{"formula": "NiAs-type aluminum phosphide", "case": "at 600 K", "xc": "r²SCAN", "remark": "metallic, and in good metals electrons carry most of the heat; by r2SCAN, their part is 21 W/(m K) at 300 K; the lattice part leaves out scattering by electrons, so may be too high", "lattice thermal conductivity along the a axis within a single 100 nm grain [W/mK]": 3.1, "intragranular κ_lat along the b axis (grain size 100 nm) [W/mK]": 3.1, "c-axis lattice thermal conductivity of a single 100 nm grain [W/mK]": 4.3}